* clean (-111) face of ZrO2 in the monoclinic phase, F atom (bonded to 3 Zr of the surface) of reacted F2 (split into 2 × F (on Zr)), coverage 0.75 per nm²: HSE06 ΔSCF on r2SCAN+rVV10 geometries (remark: its lab check passed, but had no case like this; other products may be lower) F 1s core-level binding energy (CLBE, from the surface's pre-adsorption vacuum level, aligned to one measured peak) 690.32 eV
* clean RuAl(110), F atom (bonded to C) of intact adsorbed CF, coverage 1.00 per nm²: PBEsol ΔSCF on r2SCAN+rVV10 geometries (remark: its lab check passed, but had no case like this; at best metastable, as a reacted form is lower) F 1s core-level binding energy relative to EF (calibrated against one experimental peak) 686.03 eV
* clean W(110), F atom (bonded to 2 W of the surface; one of 2 alike) of reacted XeF2 (split into Xe (on W) and 2 × F (on W)), coverage 0.88 per nm²: RPBE ΔSCF on r2SCAN+rVV10 geometries (remark: its lab check passed, but had no case like this; other products may be lower) F 1s core-level binding energy relative to EF (calibrated against one experimental peak) 684.39 eV
* SiO2 on strained Si0.75Ge0.25(001) lattice-matched in plane to Si, added F atom (bonded to 1 Si at 1.58 Å; 5.8 Å into the amorphous SiO2 from the interface) at an O vacancy with added F (charge 0; spin moment 1 μB; 3.8 Å into the amorphous SiO2 from the interface) in a stack: r2SCAN ΔSCF on HSE06 geometries (remark: atoms' shifts narrowly missed their lab check; one small model of the interface; the alloy is an ordered stand-in; the mean of any spin-split line) F 1s core-level energy below the Si0.75Ge0.25 valence band maximum, with one-point calibration to experiment 687.02 eV